First-principles data

Crystal & Symmetry & Functional & Result \\
\hline
Sr5CaAl2O8F2 & Fmm2 & DFT (r2SCAN) & formation energy -3.36 eV/atom \\
strontium platinum silicide (Sr$_2$Pt$_3$Si$_5$) & Ibam, no. 72 & DFT (r2SCAN) & width of hyperbolic range 0.00 eV; mean interband ε2 from 800 to 2500 nm 38 \\